| Compound | Space group | System | Functional | Remark | Formation enthalpy [eV] |
|---|---|---|---|---|---|
| Sr3CaRh8 | Cm | neutral Rh vacancy (site 2 of 4), 36-atom cell, from the pure elements | HSE | doubtful: it includes the strain energy of another functional's geometry | 1.1 |
| In$_{3}$AlP$_{3}$As | Cm, monoclinic | V$_\text{In}^{0}$ (site 2 of 2), 32-atom simulation cell, with respect to the elemental phases | r2SCAN+D3(BJ)-ATM | doubtful: it includes the strain energy of another functional's geometry | 3.8 |
| TaSn$_{2}$Se$_{6}$ | - | V$_\text{Se}^{0}$ (next to 1 Sn and 2 Ta) in a sheet, 27-atom simulation cell, with respect to the elemental phases | HSE | doubtful: it includes the strain energy of another functional's geometry | 1.3 |
| Sn$_{2}$Ge$_{4}$SeTe$_{5}$ | Pm, monoclinic | V$_\text{Te}^{0}$ (site 3 of 5), 24-atom simulation cell, with respect to the elemental phases | HSE | doubtful: it includes the strain energy of another functional's geometry | 1.3 |
| SnSi$_{2}$Ge$_{3}$ | P2$_{1}$, monoclinic | V$_\text{Ge}^{0}$ (next to 3 Si and 1 Sn), 24-atom simulation cell, with respect to the elemental phases | PET-OMat-S (machine-learned potential) | - | 1.8 |
| SrIr$_{2}$Si$_{2}$ | I4/mmm, tetragonal | Ir$_\text{i}^{0}$, 25-atom simulation cell, with respect to the elemental phases | GGA-PBEsol | - | 2.6 |
| Pd$_{3}$SbO$_{8}$ | R$\bar{3}$m, rhombohedral | He$_\text{i}^{0}$, 24-atom simulation cell, with respect to the elemental phases | MACE-MPA-0 (machine-learned potential) | - | 0.2 |
| WMoGe4 | Cmmm | neutral Ge vacancy (next to 5 Ge, 3 Mo and 2 W), 36-atom cell, from the pure elements | PET-OMat-S (machine-learned potential) | - | 1.4 |